Computed values

compound, space group, case, theory, remark, result
oxygen vacancy in amorphous indium–gallium–zinc oxide (In:Ga:Zn atomic ratio 1:4:1), -, 174-atom sample no. 8, HISS + transition-state theory with r2SCAN prefactors, a learned potential made the glass; not checked against measurements, "diffusion activation energy of the defect (charge state +2, 100–400 °C) 1.65 eV; log10 of the pre-exponential factor of the diffusion coefficient in cm²/s, q = +2, from 100 to 400 °C -0.8"
polar orthorhombic ZrO2 (space group 29) with cation-site Al at 6.25% and compensating O vacancies on 1.56% of the O sublattice, -, "(001) film at +2% biaxial strain, one quasi-random Zr30Al2O63 cell, uniform polarization reversal with oxygen crossing the cation planes, through Pbcm", LDA, the same calculation in r2SCAN+rVV10 missed its lab check; the polar phase is strongly distorted; real films switch at far lower fields, "ideal coercive field from the steepest point of the switching energy profile, forward 14.9 MV/cm; intrinsic coercive field for backward switching, from the steepest slope of the energy path 16.0 MV/cm"
gas-phase reaction Si3H8 → SiH(SiH3)2 + H, -, -, a collision-limit estimate on ωB97M(2)//PBE0-D3(BJ), not checked against measurements, upper bound on log10(k∞/s⁻¹) at 200 °C -23.1; upper bound on log10(k∞/s⁻¹) at 300 °C -16.1; upper bound on log10(k∞/s⁻¹) at 400 °C -11.1
MgF2(110) slab, -, "reaction MgH* + F* + H2(g) → MgH2* + HF(g) at a top Mg atom (originally bonded to 5 F), 1.58 nm² cell", rev-vdW-DF2//r2SCAN+rVV10, not checked against measurements; a state may be metastable, ligand uptake energy (negative = exothermic) 2.48 eV
aqueous-phase oxidation of Si(SiH3)2(OH)-SiH3 (a model cluster for silicon) by HO2⁻ at the Si-Si bond, -, "3 further explicit waters, etchant at 1 mol/L, multistep oxidation", ωB97M-V/SMD//B3LYP-D4, this method missed its lab check, electronic part (gas phase) of the Gibbs activation barrier at 25 °C 15.5 kJ mol⁻¹; contribution of implicit solvation to the free energy of activation at 25 °C 8.7 kJ mol⁻¹; ΔZPE term of the free-energy barrier ΔG‡ at 25 °C 1.0 kJ mol⁻¹; thermal enthalpy component of the free energy barrier at 25 °C -2.8 kJ mol⁻¹; entropic barrier −TΔS‡ at 25 °C 8.2 kJ mol⁻¹
tetragonal (P42/nmc) ZrO2 with C on 3.12% of the cation sites, -, "stress-free, one quasi-random Zr31CO64 cell", r2SCAN+rVV10, "the cell is held, and may deform if free", effective infrared-active mode frequency 217 1/cm
sublimation 1/2 Hf2(NMe2)8(s) → HfC8H24N4(g), -, "molecular crystal, space group C2/c, 2 formula units per primitive cell", rev-vdW-DF2, this method missed its lab check on differences between like compounds; this functional's sublimation energies depend on the pseudopotentials, static sublimation energy without vibrational contributions 104.5 kJ mol⁻¹; enthalpy change on sublimation at 298 K 97.7 kJ mol⁻¹
pair of neutral Se and Ta atoms in vacuum, -, "lowest electronic state found, head-on collision, by centre-of-mass energy", scalar-relativistic CCSD(T), "not checked against measurements; lacks spin-orbit coupling, which matters here", closest-approach distance at 1 eV 1.768 angstrom; closest-approach distance at 3 eV 1.716 angstrom; closest-approach distance at 10 eV 1.596 angstrom; closest-approach distance at 30 eV 1.411 angstrom; closest-approach distance at 100 eV 1.147 angstrom; closest-approach distance at 300 eV 0.904 angstrom
α-cristobalite SiO2(101) with 4.9 single silanols per nm², -, "etch step (*O)3SiF + CH3F(g) → (*O)2SiF2 + *OCH3 (CH3F breaking the Si-O back bond), 1.63 nm² cell", HSE06-D3(BJ)//r2SCAN+rVV10 with a CCSD(T) cluster correction, r2SCAN+rVV10 missed its lab check on barriers, activation energy from the adsorbed state 3.10 eV; energy of the transition state with respect to the infinitely separated reactants 2.69 eV; ΔE‡_rev 2.47 eV
NiSi, Pnma, Mo on Si's site, r2SCAN, -, defect relaxation volume (192-site supercell) 4.0 Å³; minimum interatomic distance between the defect atom and Ni 2.39 angstrom; off-center displacement of the Mo defect atom 0.37 angstrom; net atomic charge of the Mo defect atom from Bader analysis 0.74 e
"Si0.5Ge0.5(100)-(2×1), with one H on each dimer atom", -, "etch step (*Si)SiF3 + HF(g) + H2O(g) → *SiH + H2O(g) + SiF4(g) (HF breaking the last Si-Si back bond, with H2O as the proton's relay; once the site has reacted with 2 HF), at a site where one Si atom starts bonded to F at 1.58, F at 1.59, F at 1.59, Si at 2.33 Å, 1.22 nm² cell", transition-state theory on r2SCAN+rVV10, this method missed its lab check on barriers; one random arrangement of the alloy, log10 of the kinetic constant in s⁻¹ for the adsorbed molecule passing over the barrier at 25 °C -9.2; log10 of the kinetic constant in s⁻¹ for the adsorbed molecule passing over the barrier at 250 °C -1.0; log10 of the kinetic constant in s⁻¹ for the adsorbed molecule passing over the barrier at 600 °C 3.2
single Ir adatom at an A-type step on Ir(111) with Al in every other edge site, -, -, r2SCAN+rVV10, "the adatom is metastable, as it's lower once it enters or rearranges the surface; the added element's arrangement is assumed", closest Ir contact distance at the base of the step 2.51 angstrom; QTAIM charge at the foot of the step -0.51 e; magnitude of the Hirshfeld spin moment at the step's foot 0.00 μB